| Crystal | Space group | System | Theory | Remark | Result |
|---|---|---|---|---|---|
| monoclinic gallium sesquioxide | - | S–Be defect pair (S_O–Be_Ga), lowest-energy configuration for each charge state | hybrid DFT (HSE06) | not checked against measurements | change in defect formation energy at -1.5% volumetric strain under hydrostatic deformation, charge state +3, Fermi level at the VBM 177 meV; change in defect formation energy at +1.5% volumetric strain under hydrostatic deformation, charge state +3, Fermi level at the VBM -187 meV; E_form(ε_biax = -2%) − E_form(ε_biax = 0), (001) plane, q = +3, EF = EV -94 meV; E_form(ε_biax = +2%) − E_form(ε_biax = 0), (001) plane, q = +3, EF = EV 330 meV; change in defect formation energy at -1% strain under uniaxial stress along [100], charge state +3, Fermi level at the VBM -110 meV; change in defect formation energy at +1% strain under uniaxial stress along [100], charge state +3, Fermi level at the VBM 111 meV |
| diamond cubic elemental silicon | - | Sb–Pt defect pair (Sb_Si–Pt_Si), lowest-energy configuration for each charge state | hybrid DFT (HSE06) | the spin is unsure | change in defect formation energy at -1.5% volumetric strain under hydrostatic deformation, charge state -1, Fermi level at the VBM 94 meV; change in defect formation energy at +1.5% volumetric strain under hydrostatic deformation, charge state -1, Fermi level at the VBM -94 meV; strain-induced change in formation energy of the defect in charge state -1 with the Fermi level at the valence band maximum, most favourable orientation, (001) biaxial strain of -2% -110 meV; strain-induced change in formation energy of the defect in charge state -1 with the Fermi level at the valence band maximum, most favourable orientation, (001) biaxial strain of +2% -604 meV; formation enthalpy change of the defect in charge state -1 with uniaxial loading along [110] to -1% strain, preferred orientation, Fermi energy at the valence-band edge -136 meV; formation enthalpy change of the defect in charge state -1 with uniaxial loading along [110] to +1% strain, preferred orientation, Fermi energy at the valence-band edge -151 meV |
| hexagonal La2O3 | P-3m1 | Y on La's site next to a vacancy of O, in its lowest form at each charge | hybrid DFT (HSE06) | the supercell may bias an open shell's anisotropy; not checked against measurements | change in defect formation energy at -1.5% volumetric strain under hydrostatic deformation, charge state +1, Fermi level at the VBM -23 meV; change in defect formation energy at +1.5% volumetric strain under hydrostatic deformation, charge state +1, Fermi level at the VBM 13 meV; E_form(ε_biax = -2%) − E_form(ε_biax = 0), (001) plane, q = +1, EF = EV 13 meV; E_form(ε_biax = +2%) − E_form(ε_biax = 0), (001) plane, q = +1, EF = EV 62 meV; formation enthalpy change of the defect in charge state +1 with uniaxial loading along [100] to -1% strain, preferred orientation, Fermi energy at the valence-band edge 24 meV; formation enthalpy change of the defect in charge state +1 with uniaxial loading along [100] to +1% strain, preferred orientation, Fermi energy at the valence-band edge 12 meV |
| monoclinic HfO2 | P21/c | Sc on Hf's site next to Si on Hf's site, in its lowest form at each charge | hybrid DFT (HSE06) | the supercell may bias an open shell's anisotropy; not checked against measurements | change in defect formation energy at -1.5% volumetric strain under hydrostatic deformation, charge state -2, Fermi level at the VBM 110 meV; change in defect formation energy at +1.5% volumetric strain under hydrostatic deformation, charge state -2, Fermi level at the VBM -80 meV; E_form(ε_biax = -2%) − E_form(ε_biax = 0), (001) plane, q = -2, EF = EV 161 meV; E_form(ε_biax = +2%) − E_form(ε_biax = 0), (001) plane, q = -2, EF = EV -200 meV; change in defect formation energy at -1% strain under uniaxial stress along [100], charge state -2, Fermi level at the VBM 120 meV; change in defect formation energy at +1% strain under uniaxial stress along [100], charge state -2, Fermi level at the VBM -121 meV |